r2SCAN meta-GGA predicts that ordered Mg₀.₂₅Zn₀.₇₅O (Pm) (under biaxial strain of +1.5% in the (010) plane) has an average electron effective mass of 0.24 m_0.

GLLB-SC predicts that ordered GaP₀.₅As₀.₂₅Sb₀.₂₅ (Pmm2) has an average electron effective mass of 0.06 m_0.

GGA-PBE predicts that Pb₂InNbO₆ (PIN) (Amm2) (under biaxial strain of -2% in the (100) plane) has an average electron effective mass of 0.87 m_0.

GGA-PBE predicts that ordered In₀.₅Al₀.₅As₀.₂₅Sb₀.₇₅ (Pmm2) has an average electron effective mass of 0.04 m_0.

PBEsol+D3(BJ) gives tetragonal LaOCl (P4/nmm) (+1.5% biaxial strain in the (100) plane) an average electron effective mass of 0.92 m_0.

GGA-PBEsol gives ordered Hg₀.₂₅Zn₀.₇₅S₀.₅Se₀.₅ (Amm2) (+2% equibiaxial strain in (010), other strain components zero) an average electron effective mass of 0.07 m_0.

PBE+D3(BJ) gives BiC₂Ta (P6₃mc) an average electron effective mass of 0.55 m_0.

vdW-DF-C09 predicts that MgZnO2 (Ima2) (+2.25% uniaxial strain along [010]) has an average electron effective mass of 0.25 m_0.

GGA-PBE predicts that tetragonal Ruddlesden-Popper Hf₂O₇Sr₃ (under biaxial strain of +1.6% in the (001) plane) has an average electron effective mass of 0.53 m_0.

GGA-PBEsol gives Ba₂O₉PbSn₃ (P4/mmm) (+3% [100] uniaxial strain) an average electron effective mass of 0.18 m_0.

GFN1-xTB (tight binding) predicts that 8H-carborundum (under biaxial strain of +0.8% in the (101̄0) plane) (remark: doubtful) has an average electron effective mass of 0.53 m_0. In the lab, unstrained SiC (α, wurtzite, P63mc) shows an electron mass of 0.6 m_e.

GGA-PBE gives Al₂GaP₃ (Cc) (under biaxial strain of +3.6% in the (010) plane) (remark: doubtful) an average electron effective mass of 0.35 m_0.

MS2 gives Al₂As₃Ga (P3m1) (+0.8% [11̄00] uniaxial strain) an average electron effective mass of 0.10 m_0.

GGA-PBE gives Cd₆S₇Zn (I4̄m2) (under biaxial strain of -1% in the (110) plane) an average electron effective mass of 0.15 m_0.

optB88-vdW predicts that WMoO6 (Pm) (+3.6% biaxial strain in the (001) plane) (remark: doubtful) has an average electron effective mass of 1.33 m_0.

GGA-PBEsol gives AlBInN₃ (P3m1) an average electron effective mass of 0.26 m_0.